clean Ru(0001) surface, surface Ru atom (bonded to 9 Ru, and to S of the adsorbate; level with the adsorbate-free surface's top heavy atom) beside reacted MeSO3H (split into CH3O2S (on Ru) and OH (on Ru)), at a coverage of 0.99/nm² by RPBE ΔSCF on r²SCAN+rVV10 geometries (remark: its lab check passed, but had no case like this; other products may be lower) → Ru 3d5/2 BE (vs. EF, one-point calibration to experiment) 279.71 eV, ΔEB(Ru 3d5/2) relative to the substrate line -0.29 eV